The reaction H2O(g) → OH* + H* (dissociative adsorption; OH goes to the Al atom and H to the Sb atom) at two bonded surface atoms (bare Al and bare Sb) on bare AlSb(110) (1.61 nm² surface cell) was studied in r2SCAN+rVV10, where its transition-state interatomic distance of the O–Al bond made in the reaction equals 1.79 Å, its transition-state interatomic distance of the H–Sb bond made in the reaction equals 1.93 Å, its TS bond length of the O–H bond that is cleaved equals 1.43 Å and its lower bound on the magnitude of the imaginary frequency at the transition state equals 887 cm⁻¹.